* TaW3S8 [Pmm2]: r2SCAN+D3(BJ) lattice constant a 3.210 Å, lattice constant b 12.26 Å, lattice constant c 5.565 Å, density 7.495 g/cm³, mean distance to the nearest neighbour 2.413 Å, shortest distance from S to its first shell of neighbours 2.407 Å
* TaNbO5 [No. 6]: GGA-PBEsol lattice constant a 3.841 Å, lattice constant b 3.855 Å, lattice constant c 6.774 Å, density 6.096 g/cm³, mean distance to the nearest neighbour 1.922 Å, β of the conventional cell 106.0 °
* ordered MoS1.25Se0.75 [No. 156], under biaxial strain of +1% in the (0001) plane: PBE+D3(BJ) lattice constant a 3.227 Å, lattice constant c 24.57 Å, density 5.852 g/cm³, mean distance to the nearest neighbour 2.450 Å, shortest distance from Mo to its first shell of neighbours 2.408 Å, longest distance from Mo to its first shell of neighbours 2.525 Å
* ordered GaP0.5As0.25Sb0.25 [No. 82], under biaxial strain of +0.8% in the (110) plane: GGA-PBEsol lattice constant a 5.674 Å, lattice constant c 11.36 Å, density 4.881 g/cm³, mean distance to the nearest neighbour 2.413 Å, shortest distance from As to its first shell of neighbours 2.476 Å, longest distance from As to its first shell of neighbours 2.486 Å
* Pd3HgCd3Sn [No. 6], under biaxial strain of +1% in the (100) plane: GGA-PBE lattice constant a 5.731 Å, lattice constant b 4.539 Å, lattice constant c 6.133 Å, density 10.46 g/cm³, mean distance to the nearest neighbour 2.806 Å, shortest distance from Pd to its first shell of neighbours 2.793 Å
* ordered Mg0.5Zn0.5O [No. 156]: GGA-PBE lattice constant a 3.298 Å, lattice constant c 15.64 Å, density 4.113 g/cm³, mean distance to the nearest neighbour 1.996 Å, shortest distance from Zn to its first shell of neighbours 2.002 Å, longest distance from Zn to its first shell of neighbours 2.020 Å
* WMo2Si6 [C222]: GGA-PBEsol lattice constant a 4.577 Å, lattice constant b 7.922 Å, lattice constant c 6.577 Å, density 7.578 g/cm³, mean distance to the nearest neighbour 2.551 Å, shortest distance from Si to its first shell of neighbours 2.542 Å
* Nb3WO8 [No. 12], under uniaxial strain of -0.75% in the [010] direction: GGA-PBEsol lattice constant a 9.912 Å, lattice constant b 5.598 Å, lattice constant c 4.949 Å, density 7.141 g/cm³, mean distance to the nearest neighbour 1.998 Å, shortest distance from O to its first shell of neighbours 1.963 Å